Computed values

Within r²SCAN, the Fe(Ga) defect in beta-GaS in P63/mmc (1 in 16) (remark: doubtful: it includes the strain energy of another functional's geometry) is found to have a substitutional energy of 1.69 eV.
The (11-20) surface of TaGe2 in P6222 (6.6 Å film) was studied in DFT-LDA, where its calculated band gap equals 0.00 eV. As measured, bulk TaGe2 (C40, P6222) has a band gap of 0 eV (a metal, no gap).
Within HSE, the (11-20) surface of HgIn4As4Se in R3m (8.6 Å film) is found to have a calculated minimum vertical band gap of 1.508 eV.
Within r²SCAN, the neutral Ti(Zr) defect (site 1 of 2) in monoclinic MgZrTiO5 in Cm (48-atom cell, from the pure elements) is found to have a formation enthalpy of 0.75 eV.
Within HSE, Ge substituting for Al in ScAlO3 perovskite in Pnma (12.5% Ge) is found to have a calculated largest eigenvalue gap in the neighborhood of the Fermi level of 4.509 eV, a calculated energy of the lowest unoccupied state relative to the highest occupied state of 1.235 eV, a cell spin magnetic moment of 1 μB and a maximum local spin moment of 0.302 μB.
Within PET-OMat-S (machine-learned potential), the neutral V(In) defect (site 4 of 7) in orthorhombic In7AlPAs7 in Pmm2 (32-atom cell, from the pure elements) is found to have a formation enthalpy of 3.24 eV.
Cs substituting for K (12-fold site) in K3CrO8 in I-42m (1 in 6) was studied in B3PW91, where its calculated largest eigenvalue gap in the neighborhood of the Fermi level equals 4.117 eV, its calculated energy of the lowest unoccupied state relative to the highest occupied state equals 4.117 eV, its cell spin magnetic moment equals 2 μB and its maximum local spin moment equals 1.315 μB.
The Se(S) defect (next to 1 Ag, 2 Y and 1 Zr) in orthorhombic YAgZrS4 in Imma (1 in 16) was studied in SCAN+rVV10 (remark: doubtful: it includes the strain energy of another functional's geometry), where its substitutional energy equals 0.57 eV.
NaSrGaF6 in P312 was studied in HSE, where its lattice parameter a equals 5.492 Å and its cell parameter along the c axis equals 5.080 Å.
The (110) surface plane of tetragonal Y4RuCu3 in P4/mmm (4.8 Å film) was studied in BEEF-vdW, where its WF equals 3.31 eV.
Within WC, the (100) surface plane of tetragonal ordered GaP0.2As0.8 in I-4m2 (7.9 Å film) is found to have an ionization potential (IP) of 5.00 eV.
The (10-10) surface plane of hexagonal TaNiSi in P-62m (21.2 Å film) was studied in GGA-PBEsol, where its calculated band gap equals 0.00 eV.
The (010) surface of HfGeN2O in Cc (12.3 Å film) was studied in GGA-PBEsol, where its electron affinity (EA) equals 2.97 eV.
Within HSE, the (100) surface plane of tetragonal YScInN3 in P4/nmm (9.9 Å film) is found to have a calculated minimum vertical band gap of 1.342 eV.
The (100) surface plane of monoclinic Mg2Sn2GeO8 in C2/m (10.0 Å film) was studied in r²SCAN, where its surface energy σ equals 0.83 J/m².
Within GGA-PBEsol, tetragonal Sc6Cu4AlIn in I4/mmm is found to have an energy of mixing ΔE_mix (reference states: Sc3Cu2Al and Sc3Cu2In, both in space group P4/mmm) of 6.296 meV/atom.